Calculated properties

Crystal & Space group & Case & Functional & Result \\
\hline
AlGaTeSSe & Pc & 2 + 2 superlattice & DFT (PBEsol) & calculated VBM–CBM gap 1.82 eV \\
Au2Zn3Cu3 & Pmmm & 1 + 1 superlattice & DFT (r2SCAN) & ρ$_{calc}$ 11.69 g/cm^3; nearest-neighbor distance averaged over all atoms 2.650 Å; lattice constant a 3.668 Å; lattice parameter b 3.892 Å; cell length c 7.767 Å; mean nearest-neighbour (NN) distance of copper for a coordination number of 12 2.693 Å \\
LaRu$_{2}$AsSi & I4mm & - & r2SCAN+rVV10 & E$_{f}$ -0.95 eV/atom \\
Cr5Sn & Cmmm & - & PET-OMat-S (machine-learned potential) & E$_{f}$ 0.21 eV/atom \\
CsRbMgCdSb2 & Pmm2 & 1 + 1 superlattice & hybrid DFT (HSE06) & calculated VBM–CBM gap 0.78 eV \\
Pd$_{2}$CuNiIn$_{4}$Bi$_{2}$ & P3m1 & 1 + 1 superlattice & DFT (PBEsol) & V/N 20.6 Å³ per atom \\
MgTaPtAu & P4/mmm & 2 + 2 superlattice & WC & density of states within about 0.4 eV of the Fermi energy 0.549 states/eV per atom \\
Ti$_{6}$AlSn & P$\bar{3}$m1 & 2 + 2 superlattice & SevenNet-0 (machine-learned potential) & V/N 17.4 Å³ per atom \\